First-principles data

Calculations on Ga3Al5Sb3As5 (space group #8) with HSE (remark: doubtful: it includes the strain energy of another functional's geometry) yield an energy of mixing from Ga3Al5Sb8 and Ga3Al5As8 in the Cm structure of 34.91 meV/atom. With GGA-PBEsol, we obtain for Ga3Al5Sb7As (space group #1) (remark: doubtful: it includes the strain energy of another functional's geometry) an energy of mixing from Ga3Al5Sb8 and Ga3Al5As8 in the Cm structure of 13.14 meV/atom. Calculations on Ga3Al5Sb2As6 (space group #8) with TPSS (remark: doubtful: it includes the strain energy of another functional's geometry) yield an energy of mixing from Ga3Al5Sb8 and Ga3Al5As8 in the Cm structure of 16.70 meV/atom.